[r2SCAN+rVV10] Si0.5Ge0.5(100)-(2×1):H (one H per dimer atom), etch step (*Ge)2(*SiH)Ge• + CF3I(g) → (*Ge)2(*SiH)GeI + CF3(g) (the dangling bond taking I from CF3I), 1.22 nm² surface cell (remark: one random arrangement of the alloy): length of the newly formed Ge–I bond in the product = 2.56 Å